First-principles data

HSE06 on r2SCAN geometries predicts that an O atom (neighbours Zn at 1.90 Å (which has 4 O), In at 2.06 Å (5 O), In at 2.11 Å (4 O); 2.69 Å from the defect) at an O vacancy holding one H (charge 0; as H on metal; the missing O was bonded to 1 In, 1 Ga and 1 Zn; nearest metals Ga at 1.7 Å, Zn at 1.9 Å, Zn at 2.9 Å, In at 3.1 Å and In at 3.6 Å) in a-InGaZnO₄ at a low density of 5.24 g/cm³ (remark: a learned potential made the glass; it may ionize in a larger cell) has a s-projected atomic spin population (PAW sphere) of 0.012 electrons and a p-electron spin moment of the atom within its PAW sphere of 0.046 electrons. HSE06 on r2SCAN geometries predicts that a Ga atom (neighbours O at 1.83, 1.86 and 1.91 Å; nearest metal Ga at 2.74 Å; 1.73 Å from the defect) with the most spin in its sphere at an O vacancy (charge +1; the missing O was bonded to 3 Ga; nearest metals Ga at 1.7 Å, Ga at 1.7 Å, Ga at 1.8 Å, Ga at 3.7 Å and Ga at 3.7 Å) in amorphous Ga2O3 (remark: a learned potential made the glass; this form is never the stable one in HSE06) has a s-projected atomic spin population (PAW sphere) of 0.078 electrons, a p-electron spin moment of the atom within its PAW sphere of 0.092 electrons and a d-orbital spin population in the atom's PAW sphere of 0.017 electrons.